Q: What does HSE give for C1 O4 Sr2 (Pnma, No. 62)?
A: The theoretical minimum direct energy gap is 7.16 eV.

Task: estimate the HSE result for F6 Hg1 Ni1 (R-3, No. 148).
Answer: theoretical minimum direct energy gap 3.40 eV and theoretical E_g^SOC 3.31 eV

Q: What does HSE give for Cd3 Hg1 Te4 (I-42m, No. 121)?
A: The theoretical minimum direct energy gap is 1.14 eV and the theoretical E_g^SOC is 0.85 eV.
Experiment gives Cd0.75Hg0.25Te (alloy, F-43m) an optical gap of 1.03 eV (film, electrodeposited, annealed at 300 C, optical absorption).

Task: estimate the r²SCAN+rVV10 result for Ga2SbAs (I-42d).
Answer: theoretical minimum direct energy gap 0.65 eV
Measurements on GaAs0.5Sb0.5 (alloy, F-43m) find a band gap of 0.81 eV.

Task: estimate the HSE result for Cl9 H4 Mn2 N1 Rb4 (I-4m2, No. 119).
Answer: theoretical minimum direct energy gap 5.31 eV

Task: estimate the HSE result for Cs1 Dy1 S2 (P6₃/mmc, No. 194) (remark: 4f levels left out).
Answer: theoretical minimum direct energy gap 3.74 eV and theoretical E_g^SOC 3.01 eV

Q: What does r²SCANh give for Ge4 O18 Ta2 Zn5 (R-3, No. 148)?
A: The theoretical minimum direct energy gap is 4.85 eV, the density is 7.03 g/cc and the formation energy ΔE_cp relative to the most competing phases is 64 meV per atom.

Q: What does HSE give for Cd4 Cu2 Ga3 Li1 Se10 (C2, No. 5)?
A: The theoretical minimum direct energy gap is 1.45 eV and the theoretical E_g^SOC is 1.36 eV.